{"formula": "CaRh4P3", "sg": "P4/mmm", "case": "neutral P vacancy (8-fold site), 32-atom cell, from the pure elements", "xc": "rev-vdW-DF2", "remark": "doubtful: it includes the strain energy of another functional's geometry", "defect formation energy [eV]": 3.24}
{"formula": "ZnCu₂I₄", "sg": "I4̄2m, tetragonal", "xc": "r2SCAN", "lattice constant a [Å]": 6.072, "lattice constant c [Å]": 11.91}